crystal, symmetry, case, method, remark, result
a-InGaZnO4, -, "Ga atom (with a share of the trapped electrons; neighbours O at 1.88, 1.93 and 1.97 Å; nearest metal Ga at 3.12 Å; 1.76 Å from the defect) at an O vacancy (charge 0; the missing O was bonded to 1 In and 3 Ga; nearest metals Ga at 1.8 Å, Ga at 2.3 Å, Ga at 2.3 Å, In at 2.4 Å and Ga at 3.6 Å)", r²SCAN ΔSCF, not checked against measurements; a learned potential made the glass; it may ionize in a larger cell, core-electron binding energy shift ΔCEBE of Ga 2p from the Ga mean in the defect-free film -1.16 eV
wurtzite GaN, P63mc, "As migration by the vacancy mechanism, path: the lowest for long-range travel, on N's site, paired with a vacancy of N, charge +1", PBEsol, a rival form or path lies close; not checked against measurements, "volume of migration, defined as +∂Em/∂p 4.2 Å³; ∂Em/∂ε_biax in the (001) plane, tensile strain positive -79 meV/%; lowest (signed) strain coefficient of the migration energy among orientations, under uniaxial tension along [100] -81 meV/%; max. dE_m/dε over orientations (uniaxial stress ∥ [100], tensile ε > 0) 65 meV/%"
the reaction SiIOH* → OH* + SiI* on Si-terminated Mo3Si(110), -, -, harmonic transition-state theory on optB88-vdW//rev-vdW-DF2, the same calculation in rev-vdW-DF2 missed its lab check on barriers, log10 k_fwd (s⁻¹) at 200 °C 6.0; log10 k_fwd (s⁻¹) at 300 °C 7.1; log10 k_fwd (s⁻¹) at 400 °C 7.9; log10 of the reverse reaction rate per site in s⁻¹ at unit coverages and 300 °C 9.9
borophosphosilicate glass with three B and two P to 14 Si (modelled as Si28B6P4O75), -, "one Kr atom, at one cell's lowest site, centred 3.02 Å from the nearest atom of the undisturbed glass, closest contact Kr to O 3.15 Å, at rest", r²SCAN+rVV10, the glass is a bond-switching model, rigid-host harmonic ω_max of the guest 80 cm-1; 2nd highest harmonic frequency of the guest (host atoms fixed) 50 cm-1; 3rd highest harmonic frequency from the guest-only partial Hessian 40 cm-1